Calculated properties

formula & symmetry & case & functional & remark & result \\
\hline
WO3 glass & - & reaction W-O + HCl → W-Cl + H-O of one molecule with one W-O bond, at one 1.7 Å bond picked for a low transition state, with the attacked W bonded to 5 O, and the leaving O to 1 W, before the molecule comes & r2SCAN+rVV10 & a learned potential made the glass; its cells are open ones, with large voids & Bader charge of the attacked W 2.98 e; Bader charge of the leaving O -0.80 e \\
surface-hydroxylated m-HfO2(-111) (2.3 OH_t and 2.3 OH_br per nm²) & - & surface O atom (bonded to 2 Hf, and to Al of the adsorbate; 0.7 Å below the adsorbate-free surface's top heavy atom) beside the adsorbed product of the step O-AlMe(OiPr)* + H2O → O-Al(OH)(OiPr)* + CH4 (earlier: AlMe2(OiPr) monomer binds at O-H and loses Me as CH4), areal coverage of 0.76 per square nanometer & r2SCAN ΔSCF on r2SCAN+rVV10 geometries & its lab check passed, but had no case like this; the product may have lower forms & core-level O 1s binding energy (from the vacuum level of the adsorbate-free surface, calibrated to one measured line) 535.26 eV; core-level O 1s binding-energy shift (relative to the substrate's own line) 0.06 eV; initial-state part of the O 1s shift (relative to the substrate's own line) -0.51 eV; final-state (screening) part of the O 1s shift (relative to the substrate's own line) 0.57 eV \\
ordered Hf0.5Zr0.5O2 & Pc & W on the Hf site adjacent to an O vacancy, polar orthorhombic phase, Hf and Zr in alternate (001) planes, charge -1, spin 1/2, on the O site with 1 Hf and 2 Zr at a mean 2.11 Å, about C1 symmetry, nucleus: Hf with 7 O at 2.04 to 2.25 Å, 3.43 Å from the atom with the most spin & PBEsol on HSE06 geometries & hardly checked against measurements for such a metal; this charge is never the stable one; the ground state is unsure; the isotropic part lacks core polarization & isotropic ¹⁷⁷Hf hyperfine coupling a 18.1 MHz; axial ¹⁷⁷Hf hyperfine coupling b (A∥ = a + 2b) 0.41 MHz \\
cleavage by aqueous H3PO4 of the Si-O bond of the SiF2-O unit in cyclic SiF2O(SiH2O) (a model cluster for strained SiO2) & - & associative attack at 1 molar etchant, with 3 more water molecules included explicitly & ωB97M-V/C-PCM//B3LYP-D4 & this method missed its lab check; in ωB97M-V/SMD it lies below a neighboring minimum, so is no barrier from that side & Gibbs energy of the fourth transition state relative to the separated reactants (H transfer, 25 °C) -17.8 kJ/mol \\
molybdenum phosphide & P-6m2 & vacancy-mediated migration of Si, P-substitutional, in a pair with V_P, rich limits at Δμ_i = 0 or zero vacancy formation energy, whichever is reached first, without other compounds & RPBE on r2SCAN geometries & the same calculation in r2SCAN missed its lab check; diffusion in real samples may be far faster & activation energy of diffusion with equilibrium vacancies (Mo-rich) 3.38 eV; activation energy of diffusion with equilibrium vacancies (P-rich) 4.64 eV \\
reaction [Sb(H2PO4)(OH)2(H2O)2] + H3PO4 ⇌ [Sb(H2PO4)2(OH)(H2O)] + 2 H2O in aqueous solution & - & ligand, in any protonation state: phosphate & LC-ωPBE-D3(BJ)/SMD//B3LYP-D4 with no outer waters & not checked against measurements, and ωB97M-V/SMD's mean absolute error on binding constants is 9.3 log units & log10 of the equilibrium constant at 25 °C 5.8 \\
(0001)-oriented WZ GaN between two shorted SrNbO3(001) electrodes terminated by NbO2 planes & - & 8 cation planes, cubic perovskite SrNbO3 electrodes strained to the film, single domain & PBEsol on r2SCAN+rVV10 geometries & not checked against measurements; an interface reacted; sensitive to the k-mesh & out-of-plane electric field in the film (negative if it opposes the polarization) 1.1 MV/cm \\
W(NtBu)2(NMe2)2 adsorbed on bare Cu2O(111) & - & not dissociated, surface concentration 0.81E14 cm-2 & r2SCAN+rVV10 & - & shortest bond from adsorbate W to surface O 2.12 Å; shortest bond from adsorbate N to surface Cu 1.93 Å; largest change in W-N bond length on adsorption 0.253 Å; largest change in C-N bond length on adsorption 0.033 Å; largest change in C-H bond length on adsorption 0.012 Å \\